Simulation summary

OFR2 predicts that tetragonal Ca2PtAuN (#123) has a near-Fermi-level density of states (DOS, window half-width ≈ 0.2 eV) of 0.448 states/eV per atom. r2SCAN meta-GGA gives Au2BrI (P-421m) an orientationally averaged effective hole mass (harmonic average) of 0.592 m_e. PET-OMAD-S (machine-learned potential) gives trigonal Hg3Zn5S5Se3 (#156) (under biaxial strain of -1.2% in the (0001) plane) a volume of 22.2 Å³ per atom. HSE06 hybrid DFT predicts that tetragonal Nb2Ni (#140) (under biaxial strain of +0.8% in the (100) plane) has a near-Fermi-level density of states (DOS, window half-width ≈ 0.2 eV) of 0.860 states/eV per atom, a strain energy E_s of 1.622 meV per atom and an average in-plane normal stress (+ tensile, − compressive) of 2.064 GPa. AM05 gives trigonal VTi2SiC4 (#156) a calculated band-gap energy of 0.00 eV. PET-OMat-S (machine-learned potential) gives Ti6In2N (P-3m1) (remark: doubtful: the cell is unstable against strain in DFT) a polycrystalline shear modulus in the Voigt-Reuss-Hill approximation of 57.82 GPa, an E_Hill of 148.6 GPa, a single-crystal elastic constant C11 of 188.4 GPa, a single-crystal elastic constant C12 of 75.85 GPa, a single-crystal elastic constant C13 of 71.11 GPa and a single-crystal elastic constant C33 of 228.1 GPa. mBJ predicts that monoclinic NaSr2AcTe4 (#10) has a calculated band-gap energy of 1.79 eV. TASK predicts that trigonal ScHfSbO6 (#149) (remark: doubtful) has an orientationally averaged effective hole mass (harmonic average) of 1.618 m_e. r2SCAN meta-GGA gives tetragonal BaCaMg (#107) (under biaxial strain of +1% in the (110) plane) (remark: without LO-TO splitting) a maximum zone-center phonon frequency (no LO-TO splitting) of 182 cm^-1. r2SCAN meta-GGA gives rhombohedral RbCO3 (#167) (ε_biax = -3.6% in the (11-20) plane, all other strains zero) a calculated band-gap energy of 0.00 eV. HSE06 hybrid DFT predicts that tetragonal Ca4AsSeSCl (#119) (uniaxial strain ε = +1% along [100]) has a calculated lowest direct bandgap of 2.274 eV. mBEEF gives orthorhombic YZrIr2Al (#22) a near-Fermi-level density of states (DOS, window half-width ≈ 0.4 eV) of 0.682 states/eV per atom.